Compound  Symmetry  Theory  Result
Ga2CuZr2  P4/mbm  r2SCAN  electrons per atom (filled shells, Zr 4d) 3.1; band centre from the Fermi level (filled shells, Zr 4d) -1.95 eV; electrons per atom (filled shells, Cu 3d) 9.6; band centre from the Fermi level (filled shells, Cu 3d) -3.31 eV; electrons per atom (filled shells, Ga 4s) 1.1; band centre from the Fermi level (filled shells, Ga 4s) -6.93 eV
NbSnYb2O6  C2/m  r2SCAN  electrons per atom (filled shells, Sn 5p) 0.9; band centre from the Fermi level (filled shells, Sn 5p) -5.49 eV; electrons per atom (filled shells, Nb 4d) 2.5; band centre from the Fermi level (filled shells, Nb 4d) -6.01 eV; electrons per atom (filled shells, O 2p) 4.9; band centre from the Fermi level (filled shells, O 2p) -4.69 eV
TcCu2KCl8  P-1  r2SCAN+U+rVV10  electrons per atom (filled shells, K 3p) 6.0; band centre from the valence band top (filled shells, K 3p) -12.49 eV; electrons per atom (filled shells, Cu 3d) 9.6; band centre from the valence band top (filled shells, Cu 3d) -2.65 eV; electrons per atom (filled shells, Tc 4d) 5.1; band centre from the valence band top (filled shells, Tc 4d) -3.31 eV
Rb2O2  Immm  r2SCAN  electrons per atom (filled shells, Rb 4p) 6.0; band centre from the valence band top (filled shells, Rb 4p) -11.18 eV; electrons per atom (filled shells, O 2p) 4.7; band centre from the valence band top (filled shells, O 2p) -2.70 eV